Computed values

We ran N12 on a neutral La_Nb center in La₂NbO₅ (space group I4/m) (32-atom cell, chemical potentials of the pure elements) (remark: doubtful: it includes the strain energy of another functional's geometry) and found that its defect formation energy is 0.38 eV. When a neutral Cdᵢ center in Cd₄Zn₂Se₅Te (space group Cm) (36-atom cell, chemical potentials of the pure elements) is calculated with r2SCAN, the defect formation energy is 2.19 eV. When Cu₂NiSiO₅ (space group C2/m) is calculated with LDA, the net moment is 0.18 μB per atom. When V4W5 (space group I4/mmm) is calculated with HSE12, the density of states within about 0.4 eV of the Fermi level is 0.586 states/eV per atom. When Re substituting for Ta in TaTe4 (space group C2/c) (1 in 6) is calculated with PBEsol, the lattice constant a is 9.249 Å, the lattice constant b is 9.198 Å, the lattice constant c is 6.788 Å, the mean distance from the doped site to its 8 nearest neighbours is 2.803 Å and the change in volume per atom is 0.421 %. When a Mo_Ag center (3-fold site) in Ag₄TeO₄S (space group P2₁3) (1 of 16 replaced) is calculated with PBEsol (remark: doubtful: the moment doesn't fit the electron count, so bands are partly filled on this k-mesh), the calculated widest gap near the Fermi level is 0.418 eV and the calculated gap between filled and empty levels is 0.000 eV. When the (010) surface of BaI2O6 (space group C2/c) (7.9 Å film) is calculated with r2SCAN, the surface energy is 0.36 J/m². We ran r²SCAN+SOC on a neutral Ag vacancy (6-fold site) in CsAgCl3 (space group I4/mmm) (40-atom cell, from the pure elements) and found that its defect formation energy is 1.85 eV. When a Sn_Si center (site 3 of 3) in Y₂Ir₃GaSi₄ (space group C222) (1 of 12 replaced) is calculated with r2SCAN, the substitution energy is 0.75 eV. When Au substituting for Zn in Ti5ZnGa2 (space group C2/m) (1 in 4) is calculated with PBEsol, the substitution energy is -0.61 eV. When an Al_Ni center (site 2 of 3) in Y₂Ni₄ZnGe₃ (space group C222) (1 of 12 replaced) is calculated with r2SCAN, the substitution energy is 0.04 eV. When In₅Sn₆(100) (space group C2/m) (9.1 Å thick) is calculated with HSE06 (remark: doubtful: it includes the strain energy of another functional's geometry), the surface energy is 0.37 J/m².